Calculated properties

compound & symmetry & case & method & remark & ionization energy [eV] \\
\hline
HgBiAs & R3m, #160 & (11-20) surface, 10.0 Å slab & HSE06 hybrid DFT & doubtful: this k-mesh is coarse for a metal & 4.35 \\
Sr4O3F2 & C2/m, #12 & (110) surface, 10.2 Å slab & HSE06 hybrid DFT & - & 4.34 \\